First-principles data

F on O's site in amorphous InGaZnO4 of low density (5.53 g/cm³), at an O site originally bonded to Ga at 1.85 Å, Zn at 1.87 Å, Zn at 1.97 Å, Fermi level at the conduction band minimum, against ½F2 and ½O2 | HISS (remark: a learned potential made the glass; not checked against measurements; one site in one model) | formation energy of the defect in the +1 charge state: -1.06 eV
N adatom on Ru(10-15) | r²SCAN+rVV10//rev-vdW-DF2 (remark: the same calculation in rev-vdW-DF2 missed its lab check) | formation energy with NH3(g) and H2(g) as reference states: -0.29 eV